Computed values

amorphous indium zinc oxide with an atomic In:Zn ratio of 5:1, O atom (neighbours In at 2.14 Å (which has 6 O), In at 2.19 Å (6 O), In at 2.21 Å (6 O), In at 2.24 Å (4 O); 2.81 Å from the defect) at an O vacancy with one H 2.5 Å away (charge 0; as H on metal; the missing O was bonded to 3 In and 1 Zn; the metals nearest to the vacant site are In at 2.0 Å, In at 2.4 Å, In at 2.5 Å, In at 2.5 Å and Zn at 3.7 Å); r²SCAN (remark: not checked against measurements; a learned potential made the glass; it may ionize in a larger cell; this form is never the stable one in HSE06); oxygen-17 isotropic hyperfine coupling (HFC): -64.4 MHz; smallest-magnitude ¹⁷O A-tensor principal component: -54.1 MHz; intermediate-magnitude principal component of the oxygen-17 hyperfine interaction: -54.4 MHz; principal ¹⁷O HFCC (largest in magnitude): -84.8 MHz
P transport along the coincidence interface of Ir(111) with SiO2(0001) (α-quartz, O-terminated), 13:4 coincidence cell, rotation angle 13.9°, SiO2 strained by -0.4% and -0.4%; r²SCAN (remark: this method missed its lab check; an idealized interface; metastable, as the host can rebuild around the defect); energy of the segregated solute minus that at its most stable site in bulk Ir: -3.92 eV
amorphous InGaZnO4 surface model (OH coverage = 6.9 nm⁻²), band of the In-O stretch of OH bonded to Al and In (mixed with the bend of OH bonded to Al and In; the lower in wavenumber of 2 such; one mode per cell) at the reacting site before the step O-H* + O-AlMe2* → (O)2AlMe* + CH4 (earlier: AlMe3 monomer binds at O-H and loses Me as CH4), lateral cell size 1.2 nm²; rev-vdW-DF2 (remark: such values missed their lab check in r2SCAN+rVV10; one small patch, and a learned potential made the glass; less sure, as it couples to atoms that were held); harmonic frequency: 348 cm-1
zinc orthostannate (P4_122, no. 91), F in an interstitial position (F_i); HSE06 (remark: a lower state may be missing; the guest may have taken a host atom's site; this method missed its lab check); highest thermodynamically stable charge state: 2 e
WS2 monolayer on a polar single-layer α-In2Se3 substrate, √7×√7 on 2×2, rotated 19°, polar layer strained to match, dipole switched from pointing away from WS2 to pointing toward it; optB86b-vdW (remark: not checked against measurements); ESP step change (top-side vacuum minus bottom-side vacuum): 2.027 V; variation of the conduction band offset (CBO), taken as WS2 minus the polar layer: -0.919 eV; shift in mean atomic-site electrostatic potential of WS2 with respect to that of the polar layer: 0.943 V
rock salt tantalum monocarbide (Fm-3m, no. 225), Pd at the Ta position (Pd_Ta); PBEsol (remark: not checked against measurements); V_rel: 1.0 Å3; strain derivative of the formation energy under tensile biaxial strain in the (001) plane: -37 meV/%; strain derivative of the defect formation energy under uniaxial tension along [100]: -16 meV/%
reaction Rh(CH2CHCHCH2)(Cp)* → Rh(cyclo[CCHCHCHCH])(CH2CHCHCH2)* + H* on Rh(111); optB88-vdW//rev-vdW-DF2 (remark: the same calculation in rev-vdW-DF2 missed its lab check; an adsorbate's ring lies on the surface, and has nearly left its metal); activation energy (E_a) relative to the adsorbed reactant state: 0.58 eV
bare bixbyite In2O3(111), etch step *OH + *OH → *O + H2O(g) (H2O forming from OH and a neighbouring OH; once the site has reacted with 2 HF), 1.78 nm² cell; RPBE//r2SCAN+rVV10 (remark: not checked against measurements; a better way to the gas may need less; the initial surface may have a lower form); overall energy barrier (largest increase from any state to a subsequent one, including desorption): 1.99 eV
In-Ga-Zn oxide (amorphous, 3:1:1 metal atomic ratio), Ga atom (bonded to 5 O; 3.40 Å from the defect) at interstitial H (charge +1; as a hydroxyl; nearest metals Zn at 2.2 Å, In at 2.4 Å, In at 2.6 Å, Ga at 2.6 Å and In at 2.9 Å); LAK on r2SCAN geometries (remark: such values missed their lab check; a learned potential made the glass; the sign means little, as η is near 1); ⁷¹Ga quadrupole coupling C_Q (eQV_zz/h): -9.2 MHz
Cl-substituted GaN(0001) (5.7 OH replaced per nm², top Ga initially 75% OH-capped and 25% H2O-capped), lateral cell area of 1.05 nm²; r2SCAN+rVV10 (remark: a rebuilt layer, which a real surface needn't reach; the polar slab has an unscreened field; the starting surface has a lower form); back bonds broken per computational cell: 6
near-interfacial nitrogen vacancy in the Si3N4/GaN(1-100) system, distance to interface 2 = 3.5 Å, in a-Si3N4, Si coordination number 3; r²SCAN (remark: one site in one model; the defect moves or rebonds away from this site; the same calculation in HSE06 missed its lab check); disproportionation energy U_eff for 2 D^q → D^(q+1) + D^(q−1), q = 0: -0.59 eV
solid C3H9B3Cl9N3Si3 (SMILES Cl[Si](Cl)(Cl)CB1NB(C[Si](Cl)(Cl)Cl)NB(C[Si](Cl)(Cl)Cl)N1), molecular solid crystallizing in R3c, primitive cell containing 2 formula units; PBE0-D4//rev-vdW-DF2 (remark: the same calculation in rev-vdW-DF2 missed its lab check on differences between like compounds); static sublimation energy without vibrational contributions: 150.1 kJ/mol; molar enthalpy of sublimation at T = 298 K: 145.8 kJ/mol; D4 dispersion contribution to the static sublimation energy: 157.1 kJ/mol
the transition state of the gas-phase protolysis Ru(Me-amd)2(CO)2 + HN(CH3)2 → Ru(N(CH3)2)(Me-amd)(CO)2 + HMe-amd, singlet path; HMe-amd: N,N'-dimethylacetamidine, Me-amd: N,N'-dimethylacetamidinate; ωB97X-D3(BJ); modulus of the imaginary frequency ω‡: 840 cm-1; net charge of the first reactant fragment from Hirshfeld population analysis: 0.05 e
Fe_Zn at the 180° (21-30) domain wall in wurtzite ZnO, an IDB* broken by a kink at every 2.5 cells, which steps forward by shifting these kinks along, carrying one defect of charge +1 on every 89 Å² of wall; PBEsol on r2SCAN+rVV10 geometries (remark: not checked against measurements; uncorrected for its images' field, which can attract the wall); activation energy for the domain wall to step through the defect (easier direction): 0.478 eV; activation energy for the domain wall to step through the defect (harder direction): 0.479 eV; overall migration barrier of the domain wall past the defect in the easier direction: 0.562 eV; highest overall energy barrier for domain-wall motion past the defect in the harder direction: 0.562 eV
the reaction Al(C2H5)3* → Al(C2H5)2* + C2H5* on Al-terminated Al3Ta(110) precovered with 17.9 Ta per nm², 1.4 nm² cell; RPBE//rev-vdW-DF2 (remark: an adsorbed state may be short-lived; it may split as it lands; no saddle, as the path falls straight to the products; the top lies below the separated reactants or products); ΔE_max of the proposed path vs. adsorbed reactant: -0.25 eV
HF attack on the B-O bond of the [B(OH)3-OSiH3]⁻ cluster, a model of borosilicate glass, in water, with 3 extra water molecules treated explicitly, 1 mol L⁻¹ etchant, via a dissociative pathway; ωB97M-V/SMD//B3LYP-D4 (remark: this method missed its lab check; the change with temperature is unreliable); Gibbs energy of activation at 80 °C taken as the largest increase from the reactants or any preceding minimum: 33.3 kJ/mol; per-bond log10 TST rate (rate in s⁻¹) for 1 M etchant at T = 80 °C: 7.9
Si3N4 (amorphous, surface NH2: 4.3 nm⁻², surface NH: 4.3 nm⁻²), etch step (*N)2SiF2 + HCl(g) → (*N)SiClF2 + *NH (HCl breaking the Si-N back bond; once the site has reacted with 1 HF), at the Si atom initially bonded to two F (1.59, 1.60 Å) and two N (1.71, 1.73 Å), 1.71 Å bond cleaved, 1.16 nm² surface cell; HSE06-D3(BJ)//r2SCAN+rVV10 (remark: its edge-sharing tetrahedra may be unusually reactive; one patch of a glass that a learned potential made; one site of one small amorphous model; the surface is metastable, as it has a lower form); calculated HOMO–LUMO gap of the thin slab with the reaction products adsorbed, including surface states: 4.56 eV
gaseous IrOCl(CO)2; r2SCAN-D4//ωB97X-D3(BJ) (remark: a ground state's spin is unsure; strong spin-orbit coupling is left out); ΔE(triplet → singlet): -8.5 kJ/mol
HfF4(-111), reaction Hf* + 4 F* + 3 Ga(NMe2)3(g) → Hf vacancy + HfF(NMe2)3(g) + 3 GaF(NMe2)2(g) at a top Hf atom (originally bonded to 6 F), lateral cell area of 1.78 nm²; r2SCAN+rVV10 (remark: this method missed its lab check on which materials etch); overall reaction energy per removed atom: 4.20 eV
amorphous gallium zinc oxide with an atomic Ga:Zn ratio of 1:5, Zn atom (bonded to 3 O and 1 H; to 4 O without the defect; 1.59 Å from the defect) at an O vacancy holding two H (charge 0; as two H on metals; the missing O was bonded to 4 Zn; nearest metals Zn at 1.6 Å, Zn at 2.1 Å, Zn at 2.1 Å, Zn at 2.7 Å and Zn at 3.5 Å); HSE06 on r2SCAN geometries (remark: such values missed their lab check; a learned potential made the glass; includes a lasting rearrangement of the glass); QCC C_Q for Zn-67: -22.0 MHz
dimerized Si(100) slab (2×1 reconstruction, one terminal H per dimer atom), band of the N-C stretch of CH2 bonded to C and N (mixed with the N-C stretch of CH3 bonded to N; the higher in wavenumber of 2 such; 3 modes per cell) at the reacting site after the step Si-H* + Hf(NEtMe)4 → Si-Hf(NEtMe)3* + HNEtMe, lateral cell size 1.2 nm²; PBEsol (remark: the product may have lower forms); mean length of the bonds involved in the stretch: 1.449 Å
amorphous indium gallium oxide with an atomic In:Ga ratio of 1:2, O atom (bonded to 3 In and 1 Ga at 1.93 to 2.35 Å), defect-free, melt-quenched sample 3; HSE06 on r2SCAN geometries (remark: such values missed their lab check; a learned potential made the glass; the sign means little, as η is near 1); electric quadrupole coupling constant C_Q of the O-17 nucleus: 1.37 MHz
gas-phase abstraction MoO2(acac)2 + OH → MoO2(CH3C(O)CHC(CH2)O)(acac) + H2O, acac: acetylacetonate; r2SCAN-D4//ωB97X-D3(BJ) (remark: the same calculation in ωB97M-V missed its lab check on activation energies); enthalpy of the doublet transition state relative to the separated reactants at 298 K: -39.3 kJ/mol
2H-aluminum nitride, B–N defect pair (B_Al–N_i), charge +2, spin 1/2, about Cs symmetry, nucleus: Al with 4 N at 1.85 to 1.90 Å, 2.6 Å from the atom with the most spin; PBEsol on HSE06 geometries (remark: the isotropic part lacks core polarization); isotropic ²⁷Al HFCC: -3.22 MHz; ²⁷Al dipolar hyperfine coupling b (A_∥ = a_iso + 2b): 0.53 MHz
amorphous In-Zn oxide (In:Zn = 2:1), O atom (neighbours Zn at 1.95 Å (which has 4 O), In at 2.09 Å (6 O), In at 2.11 Å (6 O)), defect-free, quenched sample 2, 1 eV broadening, energy scale calibrated to ZnO's measured peak; LAK with a full core hole on r2SCAN geometries (remark: such values missed their lab check; a learned potential made the glass); O K-edge NEXAFS peak position (5th of 5): 545.4 eV
molybdenum monocarbide (P-6m2, no. 187), vacancy-assisted Ni migration, substitutional on the Mo site, paired with V_Mo; r²SCAN; Bader charge of Ni in the lowest-energy configuration: 0.51 e; Ni magnetic moment in the lowest-energy configuration: 0 μ_B; relaxation volume in the lowest-energy state: -3.9 Å3; nearest nickel-carbon separation in the lowest-energy state: 2.02 Å
single Se atom on suspended monolayer h-BN with a tetravacancy formed by removing one N and its three nearest neighbours, its 6 edge atoms substituted by O; HSE06-D3(BJ) on r2SCAN+rVV10 geometries (remark: r2SCAN+rVV10 missed the one such barrier measured; the atom probably desorbs more easily than it passes; partly strain, at r2SCAN+rVV10's lattice constant); barrier to cross the sheet from the site where it first adsorbs: 1.41 eV
reaction [RhCl(CO)2]2(g) → 2 Rh(s) + 2 C(s) + 2 CO2(g) + Cl2(g); RPBE//rev-vdW-DF2 (remark: this method missed its lab check, putting depositions too far uphill); reaction free energy at 200 °C with each gas at 1 bar: 0.07 eV; reaction free energy at 300 °C with each gas at 1 bar: -0.10 eV; reaction free energy at 400 °C with each gas at 1 bar: -0.27 eV
surface reaction SiH3N(CH3)2(a) → N(CH3)2(a) + SiH3(a) on Si-terminated TaSi2(10-12) with F preadsorbed at 15.7 atoms nm⁻², simulation cell of 1.53 nm² in the surface plane; optB88-vdW//rev-vdW-DF2 (remark: the same calculation in rev-vdW-DF2 missed its lab check on clean surfaces' barriers; the layer has a lower arrangement that the search missed; the barrier may be too high, as the path starts above the reactants' lowest state; the surface itself rearranges; counts from the reactant's rearranged layer; the top may be too high, as its layer is in a higher form than the reactant's; the search may have missed a lower arrangement of the layer; may include a further rebuilding of the surface; only an estimate, as no saddle converged); transition-state energy referenced to the vapor-phase reactant: 1.07 eV
α-quartz SiO2 (P3221), Ga on Si's site next to P on Si's site, in its lowest form at each charge; DD-r2SCAN (remark: the supercell may bias an open shell's anisotropy; not checked against measurements); strain derivative of the defect formation energy, dE_f/dε, for biaxial tension in the (001) plane, q = +1, E_F at the VBM: 6 meV/%; strain derivative of the defect formation energy for uniaxial stress along [100] (tensile strain positive), charge state +1, E_F at the VBM, minimum over defect orientations: -24 meV/%; strain coefficient of the formation energy (tension positive) for uniaxial loading along [100] with free lateral relaxation, most positive over orientations, charge +1, Fermi level at E_V: 31 meV/%
pristine monoclinic HfO2(001), C atom (in C6H16NSi; bonded to 3 H and C; one of 4 alike) of reacted SiH3(NiPr2) (split into C6H16NSi (on Hf and O) and H (on Hf)), θ = 0.95 nm⁻²; PBEsol ΔSCF on r2SCAN+rVV10 geometries (remark: not checked against measurements; the surface is metastable, as it has a lower form; other products may be lower); C 1s CLS vs. the C site with 3 H and one C as bonded neighbors in gas-phase SiH3(NiPr2): -0.06 eV
amorphous TiO2, one triplet O2 molecule, at one cell's bottleneck, centred 1.35 Å from the nearest atom of the undisturbed glass, closest contact O to Ti 2.16 Å; rev-vdW-DF2 on r2SCAN+rVV10 geometries (remark: not checked against measurements; a learned potential made the glass; bonds of the glass change; the search can miss sites where the gas takes an electron or reacts; what the saddle joins is unconfirmed; the gas is partly an ion, which semilocal DFT favours; some of the gas's spin passes to the glass; the barrier is only a lower bound for its path; a lower path may be missing; the top is approximate, as no saddle converged); E_TS − E_gas for permeation (TS: highest point of the easiest path through the glass, gas: free-gas reference state): 3.32 eV; migration energy E_m (deepest site to the peak of the lowest-barrier path across the glass): 2.59 eV